{"compound": "wurtzite gallium(III) nitride", "system": "N vacancy paired with O incorporated on the N sublattice, charge +1, spin 1/2, about Cs symmetry, nucleus: Ga with 2 N at 1.96 Å and 1 O at 2.10 Å, with the most spin", "method": "HSE06", "remark": "the isotropic part lacks core polarization", "gallium-69 hyperfine parameter along the principal axis of weakest coupling [MHz]": 1746, "⁶⁹Ga principal hyperfine coupling constant (second largest in magnitude) [MHz]": 1754, "principal value of A(⁶⁹Ga) with the greatest magnitude [MHz]": 1874}